First-principles data

MoS2 (molybdenum disulfide), 2D form, in-plane εxx = εyy = +0.5%
functional: PBEsol
mean distance to the nearest neighbour: 2.395 Å
height between the outermost atoms: 3.108 Å
shortest distance from S to its first shell of neighbours: 2.395 Å
longest distance from S to its first shell of neighbours: 2.395 Å